DFT results

crystal, space group, functional, cell volume per atom [Å^3/atom]
Ta2InC, "R3m, No. 160", DFT-HSE06, 15.4
YCoSn2, Cmcm, DFT-r2SCAN, 20.5
HfTiMoCu, P4mm, DFT (LDA), 15.4
Sc2NbZn, "P4/mmm, No. 123", PET-OMat-S (machine-learned potential), 19.7